Within r²SCAN on r²SCAN+rVV10 geometries, an F atom (bonded to W; one of 2 alike) of intact adsorbed WF6 on bare m-HfO2(001) surface (0.95 nm⁻² coverage) (remark: the surface is metastable, as it has a lower form; at best metastable, as a reacted form is lower; a bond of the surface opens; less sure, as electrons probably drifted into a level that the hole pulls down) is found to have a final-state partial charge on F from Bader analysis, including the charge of the core hole of 0.08 e and a screening electrons gained by the adsorbate with the core hole (Bader count, which overstates charge transfer) of 0.32.